DFT results

Task: estimate the DFT-r2SCAN result for Cl at the Σ7 (321)[-111] symmetric tilt grain boundary in fcc Cu (1.05 solute atoms per nm²) (remark: this method missed its lab check).
Answer: segregation energy at the most stable site, relative to the most stable site in bulk Cu (negative = bound) -1.03 eV